Within WC, NbS2Cl2 (space group C2/m) (-1.2% uniaxial strain along [001]) (remark: doubtful) is found to have a mh* (harmonic average over directions) of 2.101 m_e.
An isolated sheet of BiSbSe3 was studied in PBE+D3 (remark: doubtful), where its CBM depth below vacuum equals 4.97 eV.
Within SevenNet-0 (machine-learned potential), Sn4Se3S (space group #221) is found to have a mean atomic volume of 27.1 A^3/atom.
6H-zinc sulphide was studied in LDA, where its computed band gap equals 2.33 eV. In the lab, it shows a band gap of 3.84 eV (6H).
Within PW91, BaAl2SnO6 (space group #123) is found to have a density of states within about 0.2 eV of the Fermi energy of 0.303 states/eV per atom.
Within HSE06@PBE, PbCdO2 (space group #12) is found to have a computed Eg (direct) of 2.254 eV.
Within GFN1-xTB (tight binding), SiGe (space group Cm) is found to have a computed band gap of 0.32 eV. Experimentally, Si0.5Ge0.5 (alloy, amorphous) has an optical gap of 1.43 eV (film, hydrogenated a-Si,Ge:H, about 50 at.% Ge, magnetron sputtered, Tauc plot).
Within PBE, ZrTi3O8 (space group C222) (+2.4% biaxial strain in the (100) plane) is found to have a CBM effective mass of 0.68 m_e.
TiSnAs2Se2 (space group Imm2) (on the lattice of TiSnAs2Te2) was studied in r2SCAN+rVV10, where its density of states within about 0.2 eV of the Fermi energy equals 0.738 states/eV per atom.
Lu4PtAuAg2 (space group #166) was studied in PBEsol, where its enthalpy of formation equals -0.75 eV atom⁻¹.
Within r2SCAN+rVV10, an isolated sheet of Fe2SbPSe6 is found to have a largest local spin magnetic moment μ_spin of 1.146 μB.
Within vdW-DF2, Sr2TiBiO6 (space group P4/mmm) is found to have an enthalpy of formation of -2.68 eV atom⁻¹.